Computed values

r2SCAN meta-GGA predicts that CuBSeS [Cc] has an electron-phonon contribution to the band gap temperature coefficient at 300 K (fixed lattice) of -0.13 meV/K, a zero-point vibrational correction to the bandgap without lattice expansion of -77 meV and a phonon-induced band gap shift at 300 K (fixed lattice, including zero-point motion) of -94 meV. r2SCAN meta-GGA gives WSeS [P-3m1] an electron-phonon contribution to the band gap temperature coefficient at 300 K (fixed lattice) of -0.16 meV/K, a zero-point vibrational correction to the bandgap without lattice expansion of -27 meV and a phonon-induced band gap shift at 300 K (fixed lattice, including zero-point motion) of -60 meV. r2SCAN meta-GGA gives spinel magnesium orthogermanate a rate of change of band-gap energy with temperature at 300 K of -0.78 meV/K, a zero-point renormalization of the band gap of -618 meV, a band-gap renormalisation ΔEg at T = 300 K of -726 meV, an Eg(300 K) − Eg(0 K) of -108 meV and an orientationally averaged clamped-ion permittivity of 3.20. r2SCAN meta-GGA predicts that CuInTeS [Cc] has a thermal-expansion term (dE_g/dT)_TE at 300 K of -0.05 meV/K, an implicit (lattice dilation) part of the zero-point bandgap correction of -15 meV and a thermal expansion contribution to the band gap renormalization at 300 K (including zero-point expansion) of -21 meV.